Task: estimate the PBEsol on HSE06 geometries result for Ba on Hf's site next to F on O's site in monoclinic HfO2 in P21/c (charge 0, spin 1/2, on the O site with 3 Hf at a mean 2.08 Å, about C1 symmetry, nucleus: Hf with 7 O at 1.98 to 2.36 Å, 2.27 Å from the atom with the most spin) (remark: this charge is never the stable one; the isotropic part lacks core polarization).
Answer: isotropic ¹⁷⁷Hf hyperfine coupling a -15.6 MHz and axial ¹⁷⁷Hf hyperfine coupling b (A∥ = a + 2b) -0.43 MHz